α-quartz silicon(IV) oxide (#154), missing silicon atom paired with fluorine incorporated on the oxygen sublattice (v$_{Si}$–F$_{O}$), charge -2, spin 1/2, about C1 symmetry, nucleus: O with 2 Si at 1.61 to 1.81 Å, part of the defect, 3.88 Å from the atom with the most spin; r²SCAN on HSE06 geometries (remark: HSE06, which gave the structure, may spread the hole too far); ¹⁷O nuclear quadrupole coupling e²Qq/h: -4.00 MHz; atomic spin population (Voronoi partitioning): 0.000 electrons
corundum (aluminium oxide), missing aluminum atom (v$_{Al}$), charge +2, spin 3/2, about C1 symmetry, nucleus: O with 3 Al at 1.87 to 1.93 Å, with the most spin, mean of 2 alike; r²SCAN on HSE06 geometries (remark: a lower, rearranged state exists; the state is in doubt); ¹⁷O nuclear quadrupole coupling e²Qq/h: -11.7 MHz; atomic spin population (Voronoi partitioning): 0.717 electrons
monoclinic HfO2 (P21/c), Sn on Hf's site, charge +1, spin 1/2, about C1 symmetry, nucleus: O with 1 Sn at 2.16 Å and 2 Hf at 2.17 to 2.24 Å, with the most spin; r²SCAN on HSE06 geometries; ¹⁷O nuclear quadrupole coupling e²Qq/h: -8.71 MHz; atomic spin population (Voronoi partitioning): 0.589 electrons